GeO8Si3 (space group No. 143) (-1.5% biaxial strain in the (0001) plane, other dimensions held) was studied in PET-OMAD-S (machine-learned potential), where its strain energy E_s equals 1.575 meV/atom and its mean in-plane normal stress in the tension-positive convention equals -1.071 GPa.
A freestanding sheet of GaInSSe (-1.5% biaxial strain in its plane) was studied in r2SCAN+D4, where its strain energy E_s equals 4.240 meV/atom and its average in-plane stress (tensile positive) equals -1.453 N/m.
Within GGA-PBEsol, AlAs3Ga2 (space group No. 44) (+0.8% biaxial strain in the (001) plane) is found to have a strain energy E_s of 0.943 meV/atom and a mean in-plane normal stress in the tension-positive convention of 0.864 GPa.
BaHf2O6Sr (space group No. 123) (-1% uniaxial strain along [001]) was studied in CHGNet 0.3.0+D3(BJ) (machine-learned potential), where its strain energy E_s equals 1.194 meV/atom and its axial stress under uniaxial loading (tensile positive) equals -2.756 GPa.
Co2InSb (space group No. 4) (+1.5% uniaxial strain along [001], other dimensions held) was studied in GGA-PBEsol, where its strain energy E_s equals 2.048 meV/atom and its axial stress under uniaxial loading (tensile positive) equals 2.913 GPa.
Within PBEsol+D3, CuAu-ordered CuInSe2 (+2% biaxial strain in the (001) plane, other dimensions held) is found to have a strain energy E_s of 8.473 meV/atom and a mean in-plane normal stress in the tension-positive convention of 2.669 GPa.
GaInN4Sc2 (space group No. 119) (+3% shear strain between [100] and [001]) was studied in PET-OMat-S (machine-learned potential), where its strain energy E_s equals 3.524 meV/atom and its shearing stress equals 3.986 GPa.
Within PET-OMat-S (machine-learned potential), a sheet of CrPSe4 (+6% biaxial strain in its plane) is found to have a strain energy E_s of 40.94 meV/atom and an average in-plane stress (tensile positive) of 2.532 N/m.
Within GGA-PBEsol, ScInN2 (space group P4/mmm) (-1.5% uniaxial strain along [100]) is found to have a strain energy E_s of 2.935 meV/atom and an axial stress under uniaxial loading (tensile positive) of -5.146 GPa.
Al7As8Ga (space group No. 115) (+3% biaxial strain in the (001) plane, other dimensions held) was studied in GGA-PBE, where its strain energy E_s equals 18.83 meV/atom and its mean in-plane normal stress in the tension-positive convention equals 4.011 GPa.
Within GGA-PBE, AsClGaLi (space group No. 24) (+1% biaxial strain in the (010) plane) is found to have a strain energy E_s of 0.386 meV/atom and a mean in-plane normal stress in the tension-positive convention of 0.375 GPa.
Within EAM (force field), Co5Pd (space group No. 164) (-1.6% uniaxial strain along [1-100]) is found to have a strain energy E_s of 1.404 meV/atom and an axial stress under uniaxial loading (tensile positive) of -2.342 GPa.
GaAlP2 (space group P-4m2) (+1.6% uniaxial strain along [100]) was studied in GFN1-xTB (tight binding), where its strain energy E_s equals 1.734 meV/atom and its axial stress under uniaxial loading (tensile positive) equals 1.566 GPa.
Within SevenNet-0 (machine-learned potential), GeSiTa6 (space group No. 200) (+0.5% biaxial strain in the (110) plane) is found to have a strain energy E_s of 0.663 meV/atom and a mean in-plane normal stress in the tension-positive convention of 1.247 GPa.
CdHgS2 (space group No. 156) (+2.4% biaxial strain in the (10-10) plane, other dimensions held) was studied in PET-MAD-S 1.6 (machine-learned potential), where its strain energy E_s equals 10.98 meV/atom and its mean in-plane normal stress in the tension-positive convention equals 2.722 GPa.
Within MACE-MPA-0+D3(BJ) (machine-learned potential), AsClMg2 (space group No. 156) (+1.2% biaxial strain in the (0001) plane) is found to have a strain energy E_s of 2.106 meV/atom and a mean in-plane normal stress in the tension-positive convention of 1.208 GPa.
Within LDA, GeO6Si2 (space group No. 5) (-1.2% uniaxial strain along [001]) is found to have a strain energy E_s of 0.568 meV/atom and an axial stress under uniaxial loading (tensile positive) of -1.290 GPa.
A freestanding sheet of PtSe8SnZr2 (+1.6% uniaxial strain along a shortest lattice vector, other dimensions held) was studied in PET-OMat-S (machine-learned potential), where its strain energy E_s equals 1.481 meV/atom and its uniaxial stress as force per unit width (positive for tension) equals 0.723 N/m.
KLaNb2O6 (space group No. 123) (-1% biaxial strain in the (100) plane) was studied in MACE-MPA-0 (machine-learned potential), where its strain energy E_s equals 3.143 meV/atom and its mean in-plane normal stress in the tension-positive convention equals -3.832 GPa.
zircon-type HfO4Si (+3.6% uniaxial strain along [100], other dimensions held) was studied in PET-MAD-S 1.6 (machine-learned potential), where its strain energy E_s equals 16.93 meV/atom and its axial stress under uniaxial loading (tensile positive) equals 13.11 GPa.
Within BLYP, MgScS2I (space group I-4m2) (-0.75% biaxial strain in the (001) plane) is found to have a strain energy E_s of 0.574 meV/atom and a mean in-plane normal stress in the tension-positive convention of -0.387 GPa.
Within EAM (force field), Re7W (space group No. 47) (+1.5% uniaxial strain along [100]) is found to have a strain energy E_s of 4.068 meV/atom and an axial stress under uniaxial loading (tensile positive) of 5.760 GPa.
AuITe2 (space group No. 51) (+1% uniaxial strain along [001]) was studied in GGA-PBE, where its strain energy E_s equals 0.325 meV/atom and its axial stress under uniaxial loading (tensile positive) equals 0.322 GPa.
Within MACE-MPA-0 (machine-learned potential), MgMn5S3Se3 (space group No. 156) (-3% biaxial strain in the (10-10) plane) is found to have a strain energy E_s of 7.620 meV/atom and a mean in-plane normal stress in the tension-positive convention of -1.643 GPa.
Ge5Si3 (space group R3m) (+1.5% biaxial strain in the (0001) plane) was studied in Tersoff (force field), where its strain energy E_s equals 5.803 meV/atom and its mean in-plane normal stress in the tension-positive convention equals 2.804 GPa.
zinc-blende CdTe (space group F-43m) (-2.4% biaxial strain in the (001) plane) was studied in bond-order (force field), where its strain energy E_s equals 6.077 meV/atom and its mean in-plane normal stress in the tension-positive convention equals -1.205 GPa.
Al3Ga3In2N8 (space group No. 6) (+3.38% shear strain between [001] and [010]) was studied in GGA-PBE, where its strain energy E_s equals 3.246 meV/atom and its shearing stress equals 2.494 GPa.
Within PET-OMAD-S (machine-learned potential), R8 Si (space group R-3) (-1% uniaxial strain along [0001]) is found to have a strain energy E_s of 0.625 meV/atom and an axial stress under uniaxial loading (tensile positive) of -0.784 GPa.
Within EAM (force field), hcp Mg (space group No. 194) (-2.4% biaxial strain in the (11-20) plane) is found to have a strain energy E_s of 5.475 meV/atom and a mean in-plane normal stress in the tension-positive convention of -1.572 GPa.
Within GGA-PBE, SiSn (space group R3m) (-0.5% biaxial strain in the (0001) plane) (remark: doubtful) is found to have a strain energy E_s of 0.547 meV/atom.
Within PET-OMAD-S+D3(BJ) (machine-learned potential), F4Sn (space group No. 139) (+1.6% biaxial strain in the (001) plane) is found to have a strain energy E_s of 5.663 meV/atom and a mean in-plane normal stress in the tension-positive convention of 4.108 GPa.
Ge3Si5 (space group No. 156) (+3.38% shear strain between [1-100] and [0001]) was studied in CHGNet 0.3.0 (machine-learned potential), where its strain energy E_s equals 0.788 meV/atom and its shearing stress equals 0.346 GPa.